{"formula": "O vacancy with added 2 H near the interface of amorphous HfO2 on monolayer WSe2", "case": "2.0 Å into the a-HfO2 from interface 1", "xc": "HSE06+D3(BJ)", "remark": "one site in one model; the passivant doesn't stay bonded at the defect; a nearby site is lower; a lower state of another sort isn't counted; an unsure charge correction; this method missed its lab check", "transition level above valence band of monolayer WSe2 (+4/+2) [eV]": 0.69}